{"formula": "bilayer of GaSe-type Ga2SeTe (Te-Ga-Ga-Se from the bottom) on ZrSe2 in AbC CaaC stacking", "case": "sites lettered from the bottom, anions in capitals, strained to a common lattice", "xc": "optB86b-vdW", "remark": "not checked against measurements; rough, as the gap is nearly or fully closed; sensitive to the choice of valence shells", "energy relative to AbC AbbA stacking [meV per unit cell]": 87.33, "vertical distance between the nearest atomic planes of adjacent layers [Å]": 3.825}